Calculations on PbS4SiSr (space group P21/m, no. 11) with r²SCAN+rVV10 yield a theoretical smallest direct gap of 2.57 eV and a theoretical SOC-corrected band gap of 2.14 eV.